NbHfWO6 (No. 149)
functional: DFT (LDA)
cell volume per atom: 11 Å3/atom

ScCsSe2 (No. 160)
functional: SCAN
reciprocal of the direction-averaged inverse hole effective mass: 0.483 m0

Ag2K2SeTe (No. 187)
functional: PET-OMAD-S (machine-learned potential)
remark: without LO-TO splitting
ω_max(Γ): 174 cm⁻¹

Al2Ga2As2PSb (No. 3)
functional: DFT-r2SCAN
cell volume per atom: 24 Å3/atom